DFT results

rev-vdW-DF2 predicts that the band of the O-H stretch of hydrogen-bonded OH bonded to two Hf (2 modes per cell) at the reacting site before the step O-H* + Hf(OMe)4 → O-Hf(OMe)3* + MeOH on hydroxylated m-HfO₂(1̄11) surface (OH coverage: 2.3 nm⁻² terminal, 2.3 nm⁻² bridging) (1.3 nm² supercell) (remark: such values missed their lab check in r2SCAN+rVV10) has an intensity-weighted centroid of the harmonic frequencies of 2947 1/cm.
r2SCAN+rVV10 predicts that atomic N adsorbed on a free monolayer of MoS2 (coverage 0.72 per nm²) has an adsorbate net charge from Bader analysis of -1.03 e, a vacuum level shift ΔE_vac due to adsorption of 0.33 eV and an unsigned net spin moment of the adsorbate by Hirshfeld population analysis of 0.64 μ_B.
HSE06 (partly with r2SCAN force constants) + T-matrix and Boltzmann transport gives La_C in C [Fd3̄m] (q = -1, defect density 1×10²⁰ cm⁻³, without phonon-carrier scattering) (remark: the same calculation in r2SCAN missed its lab check on dopants that give free carriers; from a small supercell, whose images affect the defect strongly) a defect contribution to the mean phonon scattering rate at 4 THz of 720 ns⁻¹, a defect contribution to the mean phonon scattering rate at 6 THz of 64 ns⁻¹, a defect contribution to the mean phonon scattering rate at 8 THz of 43 ns⁻¹, a defect contribution to the mean phonon scattering rate at 12 THz of 70 ns⁻¹, a defect contribution to the mean phonon scattering rate at 16 THz of 140 ns⁻¹ and a defect contribution to the mean phonon scattering rate at 24 THz of 160 ns⁻¹.
rev-vdW-DF2//r2SCAN+rVV10 gives AlCl₃ on amorphous Si₂N₂O with 1.7 NH₂/nm², 3.4 OH/nm² and 3.4 NH/nm² (undissociated, 0.85 molecules/nm²) (remark: not checked against measurements; one small patch, and a learned potential made the glass; the surface is metastable, as it has a lower form; a bond of the surface opens) a binding energy relative to ½ Al₂Cl₆ (negative = more stable than ½ Al₂Cl₆) of -1.50 eV.
r²SCAN gives an adsorbed Al atom on Al-terminated NiAl(111) (CsCl structure) (unreconstructed surface, lowest-energy termination) (remark: not checked against measurements; this ideal face wouldn't be stable in equilibrium) a ν* (Vineyard) of 4.7 THz and an absolute value of the imaginary phonon frequency of the saddle-point configuration of 1.6 THz.
HSE06 on r2SCAN+rVV10 geometries predicts that Ta in place of Li at the 180° domain wall on (11-20) in R3c LiNbO3 (the Y wall, charge +4, defect at (0.25, 0.25, 0.25) of the non-polar parent's rhombohedral cell, one defect per 82 Å² of wall) (remark: not checked against measurements) has a clean-wall barrier for an equal wall area of 0.219 eV.
HSE06 ΔSCF on r2SCAN+rVV10 geometries gives an N atom (in C2H6N; bonded to 2 C, and to Si of the surface) of the adsorbed product of the step HfCp(NMe2)3 → Hf(C5H5)(NMe2)2* + NMe2* on pristine p(2×2)-reconstructed Si(100) with buckled dimers (areal coverage of 0.85 per square nanometer) (remark: its lab check passed, but had no case like this; the product may have lower forms) a N 1s binding energy (referenced to the vacuum level of the adsorbate-free surface, calibrated to one measured line) of 403.12 eV.
r²SCAN gives a substrate-free layer, 0.63 nm thick, parallel to the (110) plane of AlRh [Pm3̄m] (3 atomic layers thick, top surface covered by an ordered oxygen overlayer at 8 atoms nm⁻²) an adsorption height of O relative to the highest film atom of 0.88 Å, a minimum distance between adsorbed O and its nearest Al neighbor of 1.78 Å and a minimum distance between adsorbed O and its nearest Rh neighbor of 2.21 Å.
r²SCAN predicts that Cr_Si in zinc-blende SiGe (ordered alloy, total magnetic moment 2 μB for q = 0 and 3 μB for q = -1) (remark: may be a broken-symmetry spin state; the carrier changes its orbital on the way; from an extrapolated curve; such barriers missed their lab check, and real ones can be far lower) has a classical electron trapping barrier from configuration-coordinate potential energy curves, defect charge 0 before capture of 0.02 eV and an Eb,p (classical, CC diagram, q = -1 before capture) of 0.56 eV.
r2SCAN+rVV10 predicts that a single Mo adatom on Mo(110) with Ga in a quarter of its top layer (remark: not checked against measurements; the added element's arrangement is assumed) has a hopping diffusion barrier E_hop along the lowest-barrier direction of 1.252 eV and an E_exch, barrier for swapping with a top-layer atom of 1.139 eV.
r2SCAN+rVV10 predicts that InI₃ on α-cristobalite SiO₂(101) with 4.9 single silanols per nm² (undissociated, 0.61 molecules/nm²) (remark: this method missed its lab check; counts from the monomer, though the vapour can be largely dimers) has an E_ads (negative for stable adsorption) of -1.18 eV.
r²SCAN predicts that Al migration by the vacancy mechanism in Ti [P63/mmc] (on Ti's site, paired with a vacancy of Ti) has a magnetic moment of Al in the lowest-energy state of 0.0 μ_B, a relaxation volume in the lowest-energy state of -8.6 Å3 and a shortest Al–Ti interatomic distance in the most stable configuration of 2.82 Å.